With PET-OMat-S+D3(BJ) (machine-learned potential), we obtain for ScKS2 [P-3m1] a formation energy of -1.89 eV per atom. Calculations on Na2MgZrTe4 [P2/m] with SevenNet-l3i5 (machine-learned potential) yield a formation energy of -0.92 eV per atom. With rev-vdW-DF2, we obtain for AlTlCu2Se4 [I-4] (remark: doubtful: it includes the strain energy of another functional's geometry) a formation energy of -0.40 eV per atom. Calculations on RuNbTa2 [Fm-3m] with rev-vdW-DF2 yield a formation energy of -0.28 eV per atom. With DFT (PBEsol), we obtain for InIrRuHf [F-43m] a formation energy of -0.60 eV per atom. Calculations on In4NP3 [P3m1] with DFT (PBEsol) yield a formation energy of -0.03 eV per atom. With DFT (PBEsol), we obtain for VNb2CN2 [I4/mmm] a formation energy of -0.99 eV per atom. Calculations on Pt3CoSi8 [Cmmm] with PET-OMat-S (machine-learned potential) yield a formation energy of -0.44 eV per atom.